Simulation summary

formula	case	functional	remark	result
CCHCHCHO* → CCHCHCO* + H* on Ru(10-11)	-	r2SCAN+rVV10//rev-vdW-DF2	not checked against measurements	ΔE_rxn (species adsorbed separately) -0.54 eV
bare (110) face of molybdenum	reaction MoO2(acac)2 → C10H13MoO6* + H* (by C-H scission; MoO2(acac)2 = bis(acetylacetonato)dioxomolybdenum) at a full inhibitor layer of acetic acid (bound by AcOH → C2H3O* + O* + ½ H2; 3.9 per nm²), less one molecule per cell,, 1.54 nm² cell	rev-vdW-DF2//r2SCAN+rVV10	not checked against measurements; no path to this product was searched	final-state energy with products adsorbed, relative to reactants at infinite separation -2.64 eV
bare (110) face of tungsten	reaction HfCl4 → HfCl3* + Cl* at a full inhibitor layer of butylamine (bound by BuNH2 → C4H10N* + ½ H2; 6.1 per nm²), less one molecule per cell,, 1.48 nm² cell	rev-vdW-DF2//r2SCAN+rVV10	not checked against measurements; the inhibitors move aside, over an unknown barrier	final-state energy with products adsorbed, relative to reactants at infinite separation 0.47 eV
β-Si3N4(0001) surface with 6.0 NH2/nm² and 6.0 NH/nm²	reaction N-SiH3* + NH2 → N-SiH2* + NH3 (hydrogen abstraction by a radical; following N-H* + SiH3(NiPr2) → N-SiH3* + HNiPr2; the grafted Si is bonded to one NH of the surface), 1.50 nm² cell	r2SCAN+rVV10	not checked against measurements	net energy change from isolated reactants to isolated products -0.88 eV; ΔE (separated reactants → adsorbed products, before desorption) -1.09 eV; energy cost of releasing the product molecule from the surface into the gas phase 0.22 eV
loss of one O atom from adsorbed CHCO to the Rh(111) surface, leaving CHC* and O*, at a CH3C precoverage of 6.0 per nm²	1.01 nm² cell	optB88-vdW//rev-vdW-DF2	not checked against measurements	ΔE_rxn (species adsorbed separately) 0.99 eV
scission of surface-bound Si2H6 to 2 surface SiH3 on the silicon-terminated (112) facet of tetragonal MoSi2	-	rev-vdW-DF2	not checked against measurements	ΔE_rxn (species adsorbed separately) -1.29 eV
amorphous SiO2	reaction Si-O + NH3 → Si-NH2 + H-O of one molecule with one Si-O bond, at one 1.61 Å bond picked as typical, with the attacked Si bonded to 4 O, and the leaving O to 2 Si at an angle of 158° to the bond	r2SCAN on r2SCAN+rVV10 geometries	the same calculation in r2SCAN+rVV10 missed its lab check on reaction energies; a learned potential made the glass	reaction energy relative to the gas-phase molecule and the pristine glass (negative = exothermic) 1.19 eV
Si(111) covered by 1 ML H (one per top Si atom)	etch step (*Si)SiF3 + H(g) → *Si• + SiHF3(g) (H• breaking the last Si-Si back bond), 1.15 nm² cell	r2SCAN+rVV10	not checked against measurements	energy of reaction between the separated reactants and the separated products -1.05 eV; reaction energy before product desorption, relative to the separated reactants -1.25 eV; reaction energy of the product desorption step 0.20 eV